{"compound": "WSi2", "system": "[1-10] step on the (110) surface, C11b structure, unreconstructed, one layer high, from the vicinal (3 3 -2) surface with terraces 11.7 Å wide, third lowest-energy edge termination in PBEsol at midway chemical potentials, whose least coordinated atom is W with 5 neighbours, with 1 fewer Si atom per period than the crystal and its terraces would have", "method": "RPBE on rescaled PBEsol geometries", "remark": "the same calculation in r2SCAN+rVV10 missed its lab check; the unreconstructed terrace may be unstable against steps", "formation energy per step period at the center of the chemical potential range bounded by the pure elements [meV]": 1510, "step formation energy β per unit length (chemical potentials halfway between the elemental limits) [meV/Å]": 329.4, "step formation energy per period in the W-rich limit (μ_W of pure W) [meV]": 1279, "step formation energy per period in the Si-rich limit (μ_Si of pure Si) [meV]": 1742}
{"compound": "Cu", "space_group": "Fm-3m", "system": "close-packed B-type step (triangular microfacet) on the (111) surface, unreconstructed, one layer high, from the vicinal (331) surface with terraces 5.1 Å wide", "method": "LDA on rescaled PBEsol geometries", "remark": "the same calculation in r2SCAN+rVV10 missed its lab check", "ledge formation energy per edge repeat unit [meV]": 338, "step formation energy β per unit length [meV/Å]": 135.6}